First-principles data

Crystal  Space group  Case  Method  Remark  Result
Hg5SSe2Te2  R3m, No. 160  -  r2SCAN  without LO-TO splitting  highest phonon wavenumber at q = 0 (without LO–TO splitting) 243 cm⁻¹
Sn3C2Ge  Cm  -  rev-vdW-DF2  -  DOS near EF (about ±0.4 eV) 0.097 states/eV per atom
ScNi  Pm-3m  -  HISS  -  theoretical VBM–CBM gap 0.00 eV
CGaW2  P6_3/mmc, No. 194  at 6 gigapascals  PBEsol  -  atomic volume 12.7 Å³/atom